α-Li3N(10-10)/corundum-type Cr2O3(10-11) was studied in r2SCAN+rVV10, where its ideal work of separation (W_sep) equals 2.24 J/m², its d_min (film–substrate) equals 1.76 angstrom and its interface dipole (ID) equals -2.87 eV.
Within a dielectric-dependent hybrid with spin–orbit coupling, the β-Al0.25Ga1.75O3–β-AlGaO3 heterointerface, pseudomorphic on β-AlGaO3(−201) (remark: this method failed a lab check: barrier for holes) is found to have a valence-band offset (β-Al0.25Ga1.75O3 minus β-AlGaO3) of 0.201 eV.
the Ag/CdSe(0001) contact was studied in DFT-r2SCAN, where its interfacial energy equals 0.562 J/m².
Within r2SCAN+rVV10, tetragonal Ti5Si4(001)/hexagonal Mg(0001) is found to have an ideal work of separation (W_sep) of 1.95 J/m², a d_min (film–substrate) of 2.61 angstrom and a work function difference (Ti5Si4 minus Mg) of 0.522 eV.
Within r2SCAN+rVV10, Fm-3m DyH2(111) on Im-3m W(110) is found to have an ideal work of separation (W_sep) of 2.71 J/m², a d_min (film–substrate) of 1.89 angstrom and a work function difference (DyH2 minus W) of -1.98 eV.
Within r2SCAN+rVV10, hexagonal PtSn(10-11)/cubic CoO(100) is found to have a d_min (film–substrate) of 2.20 angstrom and an interface dipole (ID) of 1.09 eV.
Within r2SCAN+rVV10, B1 MgO(100)/orthorhombic BaZnF4(010) is found to have an ideal work of separation (W_sep) of 0.400 J/m², a d_min (film–substrate) of 2.13 angstrom and an interface dipole (ID) of 0.441 eV.
face-centered cubic Au(111)/hexagonal AlN(10-10) was studied in r2SCAN+rVV10 (remark: this method failed a lab check: work of separation), where its ideal work of separation (W_sep) equals 1.86 J/m².
a MoTeS/Mo0.25W0.75S2 van der Waals heterostructure was studied in r2SCAN+rVV10 with HSE06 band edges (remark: this method failed a lab check: barrier for holes), where its valence-band offset (Mo0.25W0.75S2 minus MoTeS) equals 0.237 eV.
I4/mmm TaNi2(110) on P-3m1 ZrSe2(0001) was studied in r2SCAN+rVV10, where its d_min (film–substrate) equals 2.51 angstrom and its interface dipole (ID) equals -0.337 eV.
face-centered cubic Pt(110)/cubic CoAl(110) was studied in r2SCAN+rVV10, where its ideal work of separation (W_sep) equals 4.77 J/m², its d_min (film–substrate) equals 2.43 angstrom and its work function difference (Pt minus CoAl) equals 0.444 eV.
Zn3Se2S (Cc) was studied in DFT-HSE06, where its smallest vertical energy difference, up to 5 eV, between the electron band and the next band near the conduction band edge in HSE06 equals 1.14 eV.
Within r2SCAN+rVV10, MgCu2-type NdPt2(110)/orthorhombic perovskite YScO3(100) is found to have a d_min (film–substrate) of 2.08 angstrom and an interface dipole (ID) of 0.169 eV.
tetragonal BiOCl(001)/kesterite-type Cu2ZnSnS4(100) was studied in r2SCAN+rVV10, where its ideal work of separation (W_sep) equals 0.220 J/m².
Within r2SCAN+rVV10, C2/c Nb2O5(100) on Fm-3m HfO2(110) is found to have an ideal work of separation (W_sep) of 1.90 J/m², a d_min (film–substrate) of 1.96 angstrom and an interface dipole (ID) of 1.82 eV.
Within HSE06 with spin–orbit coupling, the Al0.3125Ga0.6875As–In0.25Ga0.75As0.75P0.25 heterointerface, pseudomorphic on GaAs(001) is found to have a conduction-band offset (In0.25Ga0.75As0.75P0.25 minus Al0.3125Ga0.6875As) of -0.337 eV, a valence-band offset (Al0.3125Ga0.6875As minus In0.25Ga0.75As0.75P0.25) of -0.152 eV, a calculated bandgap of Al0.3125Ga0.6875As of 1.72 eV and a calculated bandgap of In0.25Ga0.75As0.75P0.25 of 1.23 eV.
Within r2SCAN with HSE06 band edges, the Rh2Si/InP(110) contact (remark: this method failed a lab check: a barrier's change between two contacts on one III–V crystal; this method failed a lab check: a barrier's change between two nitrides or other such compounds on Si or Ge) is found to have a Schottky barrier Φ_n of 0.163 eV and a Schottky barrier Φ_p of 1.17 eV.
F-43m ScPdSb(110) on Fd-3m Si(110) was studied in r2SCAN+rVV10, where its ideal work of separation (W_sep) equals 2.13 J/m², its d_min (film–substrate) equals 2.46 angstrom and its interface dipole (ID) equals -0.958 eV.
Within DFT-r2SCAN, L21 GaHfNi2 is found to have a ΔE_f of -0.55 eV/atom.
the TiN(001)/anti-CdI2-structured Ta2C(01−12) interface was studied in r2SCAN+rVV10, where its separation work equals 2.27 J/m², its work of adhesion (capped at twice the metal surface energy) equals 2.27 J/m², its equilibrium wetting angle θ_eq equals 74.0 deg and its interfacial distance equals 2.15 angstrom.
the In0.75Al0.1875Ga0.0625P–Zn0.3125Mg0.6875S heterointerface, pseudomorphic on AlAs(110) was studied in HSE06 with spin–orbit coupling (remark: this method failed a lab check: barrier for electrons), where its conduction-band offset (Zn0.3125Mg0.6875S minus In0.75Al0.1875Ga0.0625P) equals 0.226 eV.
Within r2SCAN+rVV10 with HSE06 band edges, the orthorhombic ZrGeTe4(010)/sulvanite-type Cu3VSe4(110) heterointerface is found to have a valence-band offset (ZrGeTe4 minus Cu3VSe4) of 0.452 eV and a conduction-band offset (ZrGeTe4 minus Cu3VSe4) of -0.607 eV.
Within r2SCAN+rVV10, tetragonal TaO2(110)/orthorhombic BaPdS2(010) is found to have a d_min (film–substrate) of 2.42 angstrom and an interface dipole (ID) of 0.907 eV.
Within r2SCAN+rVV10, B2 PrCd(100)/tetragonal ZnSnAs2(100) (remark: this method failed a lab check: work of separation) is found to have an ideal work of separation (W_sep) of 2.50 J/m².
Within r2SCAN+rVV10, Fm-3m Ag(111) on R3m MoS2(0001) is found to have a d_min (film–substrate) of 2.81 angstrom and an interface dipole (ID) of 0.0188 eV.
Within r2SCAN+rVV10, cubic NiAl(110)/cubic Li2Te(111) (remark: this method failed a lab check: work of separation) is found to have an ideal work of separation (W_sep) of 0.633 J/m².
rhombohedral RbPrSe2(10-14)/hexagonal MoTe2(0001) was studied in r2SCAN+rVV10, where its ideal work of separation (W_sep) equals 0.327 J/m², its d_min (film–substrate) equals 3.72 angstrom and its interface dipole (ID) equals -0.237 eV.
Sn(100) on ThO2(110) (fluorite structure) was studied in r2SCAN+rVV10 (remark: this method failed a lab check: a work of adhesion's change between two substrates), where its separation work equals 0.870 J/m², its work of adhesion (capped at twice the metal surface energy) equals 0.865 J/m² and its equilibrium wetting angle θ_eq equals 62.8 deg.
Within r2SCAN+rVV10 with HSE06 band edges, the B3 BeTe(110)/orthorhombic HfGeTe4(010) heterointerface is found to have a valence-band offset (BeTe minus HfGeTe4) of -0.124 eV and a conduction-band offset (BeTe minus HfGeTe4) of 1.61 eV.
Fm-3m ZrN(100) on Fm-3m SrO(100) was studied in r2SCAN+rVV10 (remark: this method failed a lab check: work of separation), where its ideal work of separation (W_sep) equals 0.704 J/m².
Within DFT-r2SCAN, Th2Al (I4/mcm) is found to have a bulk modulus B_0 of 69 GPa.
a ZrSe2/PtSTe van der Waals heterostructure was studied in r2SCAN+rVV10 (remark: unreliable, as it has next to no gap), where its interlayer adhesion energy equals 15.0 meV Å⁻², its interlayer distance equals 3.60 angstrom and its interfacial dipole shift equals 0.276 eV.